| Compound | Space group | Case | Functional | Result |
|---|---|---|---|---|
| titanium silver sulfide Ti3Ag3S8 | R-3m | - | PBEsol | N(E) within ~0.4 eV of EF 0.372 states/eV per atom; GH 13.09 GPa; E_Hill 37.33 GPa; stiffness matrix element C11 116.0 GPa; stiffness matrix element C12 58.16 GPa; stiffness matrix element C13 69.56 GPa |
| Ba-Ag-In-Sn compound Ba2Ag4InSn3 | C222 | Cd incorporated on the Sn sublattice (5-fold site), 1/9 substitution | PBEsol | N(E) within ~0.4 eV of EF 0.490 states/eV per atom |